Computed values

Crystal; System; Method; net QTAIM charge on the adsorbate [e]; Adsorption-induced work function shift Δφ [eV]; top harmonic vibrational frequency of the adsorbed species [1/cm]
NH2NH adsorbed on Mo(110) precovered with 7.1 CO per nm²; 1.12 nm² cell; rev-vdW-DF2; -0.33; -0.53; 3298